a C vacancy near the interface of SiO2 on the polar faces of 4H-SiC (model 3), 3.2 Å into the 4H-SiC from interface 2, the C face, (000-1), of 4H-SiC against SiO2, at a site bonded to 4 Si by r²SCAN (remark: one site in one model; a metastable level in HSE06; the carrier is trapped on other atoms nearby; involves a charge that breaks a bond of the interface's own; the same calculation in HSE06 missed its lab check) => Et − Ev (-1/-2), 4H-SiC 2.14 eV